According to r²SCAN with a full core hole, an O atom (neighbours Ga at 1.81 Å (which has 4 O), Ga at 1.89 Å (4 O), Zn at 2.04 Å (4 O)) in low-density amorphous InGaZnO₄ (4.75 g/cm³) (pristine, quenched model 4, 1 eV broadening, energies calibrated against the measured ZnO peak) (remark: not checked against measurements; a learned potential made the glass) has an O K-edge XANES peak cross-section (only peak) of 1.36 Mb.